PBEsol ΔSCF on r2SCAN+rVV10 geometries run on SiO₂ (amorphous, 4.1 surface F per nm²), Cl atom (in CH3AlCl; bonded to Al) of reacted AlMe2Cl (split into CH3AlCl (on O) and CH3 (on Si)), areal coverage of 0.69 per square nanometer (remark: its lab check passed, but had no case like this; one small patch, and a learned potential made the glass; the surface is metastable, as it has a lower form; other products may be lower) finished: BE(Cl 2p3/2) relative to E_vac of the surface prior to adsorption (single-line experimental calibration) = 204.87 eV
PBEsol ΔSCF on r2SCAN+rVV10 geometries run on pristine Co(0001), Cl atom (in Cl3MoO; bonded to Mo, and to 2 Co of the surface) of the adsorbed product of the step MoOCl4 → MoOCl3* + Cl*, areal coverage of 1.19 per square nanometer (remark: its lab check passed, but had no case like this; the product may have lower forms) finished: Cl 2p3/2 binding energy (referenced to the Fermi level, calibrated to one measured line) = 198.65 eV
PBEsol ΔSCF on r2SCAN+rVV10 geometries run on bare Ge(100), with buckled dimers (p(2×2)), Cl atom (bonded to Hf; one of 3 alike) of intact adsorbed HfCl4, coverage 0.78 per nm² (remark: its lab check passed, but had no case like this) finished: BE(Cl 2p3/2) relative to E_vac of the surface prior to adsorption (single-line experimental calibration) = 203.30 eV
r2SCAN ΔSCF on r2SCAN+rVV10 geometries run on Ru(0001) surface with a 1/4 ML p(2×2) oxygen adlayer in hcp hollow sites, Cl atom (bonded to 3 Ru of the surface) of reacted WOCl4 (split into Cl3OW (on O and Ru) and Cl (on Ru)), areal coverage of 0.99 per square nanometer (remark: its lab check passed, but had no case like this; other products may be lower) finished: Cl 2p3/2 binding energy (referenced to the Fermi level, calibrated to one measured line) = 198.41 eV
PBEsol ΔSCF on r2SCAN+rVV10 geometries run on clean α-Al₂O₃(0001) surface, Cl atom (bonded to Hf, and to Al of the surface; Cl-Hf 2.59 Å, Cl-surface Al 2.27 Å; one of 2 alike) of intact adsorbed HfCl4, areal coverage of 0.73 per square nanometer (remark: its lab check passed, but had no case like this; at best metastable, as a reacted form is lower) finished: BE(Cl 2p3/2) relative to E_vac of the surface prior to adsorption (single-line experimental calibration) = 204.63 eV
RPBE ΔSCF on r2SCAN+rVV10 geometries run on bare Ir(111), Cl atom (bonded to Zr, and to Ir of the surface; one of 3 alike) of intact adsorbed ZrCl4, coverage 0.98 per nm² (remark: its lab check passed, but had no case like this) finished: Cl 2p3/2 binding energy (referenced to the Fermi level, calibrated to one measured line) = 198.32 eV
r2SCAN ΔSCF on r2SCAN+rVV10 geometries run on hydroxylated m-ZrO₂(-111) slab with 4.5 bridge-bonded OH per nm² of surface, Cl atom (in C3H7Cl2Si; bonded to Si, and to Zr of the surface; Cl-Si 2.25 Å, Cl-surface Zr 2.73 Å) of reacted Si(nPr)Cl3 (split into C3H7Cl2Si (on O and Zr) and Cl (on Zr)), areal coverage of 0.75 per square nanometer (remark: its lab check passed, but had no case like this; other products may be lower) finished: BE(Cl 2p3/2) relative to E_vac of the surface prior to adsorption (single-line experimental calibration) = 203.89 eV
HSE06 ΔSCF on r2SCAN+rVV10 geometries run on surface-hydroxylated m-HfO₂(-111) (2.3 OH_t and 2.3 OH_br per nm²), Cl atom (bonded to Hf of the surface) of reacted SiCl2 (split into ClSi (on Hf and O) and Cl (on Hf)), areal coverage of 0.76 per square nanometer (remark: its lab check passed, but had no case like this; other products may be lower) finished: BE(Cl 2p3/2) relative to E_vac of the surface prior to adsorption (single-line experimental calibration) = 202.85 eV
RPBE ΔSCF on r2SCAN+rVV10 geometries run on pristine W(110), Cl atom (in Cl3Mo; bonded to Mo, and to 3 W of the surface) of the adsorbed product of the step MoCl4* → MoCl3* + Cl* (earlier: MoCl5 dissociates at its bond to Cl), areal coverage of 0.88 per square nanometer (remark: its lab check passed, but had no case like this; the product may have lower forms) finished: Cl 2p3/2 binding energy (referenced to the Fermi level, calibrated to one measured line) = 199.89 eV
HSE06 ΔSCF on r2SCAN+rVV10 geometries run on clean anatase TiO₂(101) surface, Cl atom (in Cl3MoO; bonded to Mo, and to Ti of the surface) of reacted MoOCl4 (split into Cl3MoO (on O and Ti) and Cl (on Ti)), areal coverage of 0.86 per square nanometer (remark: its lab check passed, but had no case like this; other products may be lower) finished: BE(Cl 2p3/2) relative to E_vac of the surface prior to adsorption (single-line experimental calibration) = 204.08 eV
PBEsol ΔSCF on r2SCAN+rVV10 geometries run on bare Mo(110), Cl atom (bonded to 3 Mo of the surface) of reacted MoO2Cl2 (split into ClMo (on Mo), 2 × O (on Mo) and Cl (on Mo)), coverage 0.89 per nm² (remark: its lab check passed, but had no case like this; other products may be lower) finished: Cl 2p3/2 binding energy (referenced to the Fermi level, calibrated to one measured line) = 199.41 eV
r2SCAN ΔSCF on r2SCAN+rVV10 geometries run on (0001)-oriented β-Si₃N₄ with surface concentrations of 6.0 × 10¹⁴ OH/cm² and 6.0 × 10¹⁴ NH/cm², Cl atom (in Cl3Hf; bonded to Hf; one of 3 alike) of the adsorbed product of the step O-H* + HfCl4 → O-HfCl3* + HCl, areal coverage of 0.67 per square nanometer (remark: its lab check passed, but had no case like this; the surface is metastable, as it has a lower form; the product may have lower forms) finished: BE(Cl 2p3/2) relative to E_vac of the surface prior to adsorption (single-line experimental calibration) = 205.47 eV